bixbyite yttrium(III) oxide, O vacancy defect adjacent to a F atom occupying an O lattice site, charge +1, atom: O with 4 Y at 2.22 to 2.32 Å, 2.9 Å from the defect / PBEsol ΔSCF on r2SCAN geometries (remark: such values missed their lab check) / O 1s BE shift vs. pristine crystal: 0.40 eV
isolated system of one neutral potassium atom and one neutral tin atom, CM-frame energies, classical scattering off the repulsive wall of the lowest electronic state found / scalar-relativistic PBE0 (remark: not checked against measurements) / diffusion cross section at 100 eV: 4.68 Å² / diffusion cross section at 300 eV: 2.73 Å² / diffusion cross section at 1000 eV: 1.40 Å² / diffusion cross section at 3000 eV: 0.692 Å²